Computed values

Compound; Space group; Case; Functional; Refractive index at 589 nm with excitons; experiment
CdGeTeO6; P-31c; -; HSE06+BSE; 1.985; -
Cs3YF6; Fm-3m; -; HSE06+BSE; 1.563; -
rhombohedral LaGaO3; -; -; HSE06+BSE; 2.180; -
TlHCl2; P2_1/m; -; HSE06+BSE; 2.144; -
LuSbO4; I4_1/amd; using the LuVO4 cell parameters; HSE06+BSE; 1.997; -
CsCl-type MgO; -; under 12 GPa; HSE06+BSE; 1.914; MgO (periclase, Fm-3m) at ambient pressure: refractive index = 1.74 (visible light)
cubic ZrO2; Fm-3m; -; HSE06+BSE; 2.365; refractive index = 2.15 (cubic, probably yttria-stabilised)
LuZrNO2; I2_12_12_1; under 8 GPa; HSE06+BSE; 2.449; -
SrPbSn2O6; P4/nbm; -; G0W0+BSE; 2.175; -
Zn3Ga3Si2TaO14; P321; -; HSE06+BSE; 1.946; -
Ge2N2O; Cmc2_1; sheared by +3.38% between the [100] and [010] axes; HSE06+BSE; 2.087; Ge2N2O (phase not stated): refractive index = 1.8 (film, GeO2 layer nitrided by long ammonia anneal)
Al6Se5S; P3m1; at 2 GPa; HSE06+BSE; 2.949; -
CdZrO3; R-3; using the NiZrO3 cell parameters; HSE06+BSE; 2.156; -
Sr2MgO2I2; C2/m; -; HSE06+BSE; 2.189; -
Ruddlesden-Popper Sr2SnO4; I4/mmm; -; HSE06+BSE; 2.040; -
Ac2SeTeH2; P-3m1; -; HSE06+BSE; 2.973; -
PbBi2ZrO6; R3; -; HSE06+BSE; 2.687; -
BaSiP2O8; C2/m; ε_biax = -0.8% in the (001) plane; HSE06+BSE; 1.720; -
wurtzite AlN; P63mc; +3% shear strain between [1-100] and [11-20]; HSE06+BSE; 2.228; unstrained AlN (wurtzite, P63mc): refractive index = 2.2 (300 K)
KBiSn2O6; R3; -; HSE06+BSE; 2.333; -
AgAl2S3I; Cm; -; HSE06+BSE; 2.442; -
SrMg2O3; Immm; -; HSE06+BSE; 1.946; -
La3YLu2O9; P3m1; -; HSE06+BSE; 2.150; -
BaCa2GaO4F; I4/mcm; ε_biax = -3% in the (001) plane; HSE06+BSE; 1.960; -